First-principles data

- TaMoSe₂S₂ (P6̄m2, no. 187): r2SCAN+rVV10 dip position in the reflection spectrum 430 nm, R_min at the reflectivity dip 36 %
- LiAgPdBr6 (P-31c): r2SCAN+rVV10 Vzz(Li) 0.01 ×10²¹ V/m², electric field gradient asymmetry η at the lithium nucleus 0.00, Li quadrupolar coupling constant CQ (absolute value) 0.0099 MHz, maximum lithium nuclear quadrupole resonance (NQR) frequency 0.005 MHz, Vzz(Ag) -2.02 ×10²¹ V/m², electric field gradient asymmetry η at the silver nucleus 0.00
- Sr2Ru2BP2 (C2/m): r²SCAN C46 -1.1 GPa
- AuSbSe (C2/c, no. 15): r2SCAN+rVV10 C11 91.3 GPa, C12 38.0 GPa, C13 17.8 GPa, C22 45.9 GPa, C23 13.6 GPa, C33 126 GPa
- HfFe₆Si₆ (P6/mmm, no. 191): r²SCAN theoretical band gap 0.00 eV
- MgPuF₆ (C2/m, no. 12): r2SCAN+U Vzz(Mg) 0.049 ×10²¹ V/m², electric field gradient asymmetry η at the magnesium nucleus 0.22, Mg quadrupolar coupling constant CQ (absolute value) 0.234 MHz, maximum magnesium nuclear quadrupole resonance (NQR) frequency 0.070 MHz
- TlPbCo₂Cl₈ (R3̄, no. 148): r2SCAN+U+rVV10 cell volume per atom 26.2 Å³ per atom
- TiCoNiGe (F4̄3m, no. 216): r²SCAN formation energy per atom -0.44 eV per atom